DFT results

At the RPBE level, trivalent Si center back-bonded to two N atoms and one O atom near the Si(001)/Si$_4$O$_5$N$_2$ interface (1.9 Å into the amorphous Si4O5N2 from interface 1, total charge 0, reaction: Si-H + H2S → Si-SH + H2) (remark: one path at one site in one model; an end point may not be fully relaxed; not checked against measurements) shows an energy of the initial state relative to the neutral passivated site alone and H2S in the gas of 0.60 eV and an energy of the transition state relative to the neutral passivated site alone and H2S in the gas of 2.76 eV. According to RPBE//r2SCAN+rVV10, the etch step (*N)2(*NH)SiF + H2O(g) → (*N)(*NH)SiF(OH) + *NH (H2O breaking the Si-N back bond (to *N)) on β-phase Si$_3$N$_4$ (0001) surface functionalized with fluorine at 6.0 atoms/nm² and NH at 6.0 groups/nm² (in-plane cell area of 1.50 nm²) (remark: not checked against measurements) has an adsorption energy before reaction (negative if bound) of -0.06 eV, a reaction energy (from the separated reactants to the product) of 1.53 eV and a reaction energy (from the separated reactants to the product, at the best site found) of 0.52 eV.